Task: estimate the r2SCAN+SOC result for Laᵢ⁰ in trigonal IrLaSr (space group P3m1, #156) (27 atoms/cell).
Answer: density of states N(E) averaged over approximately EF ± 0.4 eV 0.640 states/eV per atom

Q: What does r2SCAN+D3(BJ) give for P_{S} (site 3 of 3) in monoclinic ordered SnS₀.₇₅Se₀.₇₅Te₀.₅ (space group Pm, #6) (1-in-6 replacement)?
A: The density of states N(E) averaged over approximately EF ± 0.4 eV is 0.194 states/eV per atom.

Q: What does r2SCAN+rVV10 give for hexagonal ordered Sc₁.₅Al₀.₅N (space group P6₃/mmc, #194)?
A: The density of states N(E) averaged over approximately EF ± 0.4 eV is 0.325 states/eV per atom.

Task: estimate the HSE06 result for hexagonal Ni₈ZrLaB₂ (space group P6/mmm, #191).
Answer: density of states N(E) averaged over approximately EF ± 0.4 eV 0.392 states/eV per atom

Task: estimate the HSE06 result for monoclinic Zn₆Pd₅ (space group C2/m, #12).
Answer: density of states N(E) averaged over approximately EF ± 0.4 eV 0.242 states/eV per atom

Q: What does HSE06 give for Ti_{Mn} in tetragonal Ir₃MnLa₂P₄ (space group P-4m2, #115) (1-in-4 replacement)?
A: The density of states N(E) averaged over approximately EF ± 0.4 eV is 0.285 states/eV per atom, the spin polarization near the Fermi level is 3.94 %, the total spin moment ms of the cell is 12.07 μ_B and the highest spin magnetic moment among all atomic sites is 4.126 μ_B.

Q: What does r2SCAN give for cubic ordered Na₀.₆₂₅Li₀.₃₇₅ (space group Im-3m, #229)?
A: The density of states N(E) averaged over approximately EF ± 0.4 eV is 0.470 states/eV per atom.

Task: estimate the OFR2 result for orthorhombic CuPdMg₃ (space group Cmcm, #63).
Answer: density of states N(E) averaged over approximately EF ± 0.4 eV 0.332 states/eV per atom